Simulation summary

HSE predicts that Zn2TiSnO6 (space group No. 146) has a mixing enthalpy with respect to R3c ZnTiO3 and R3c ZnSnO3 of 13.06 meV/atom.